| Compound | Symmetry | Case | Method | Lowest optical-branch frequency at the BZ center (negative for an imaginary mode) [1/cm] |
|---|---|---|---|---|
| K2AgOBr | P4/mmm | - | r2SCAN | 45.87 |
| AlTeS | Cmcm | at p = 4.5 GPa | MACE-MPA-0 (machine-learned potential) | -138.4 |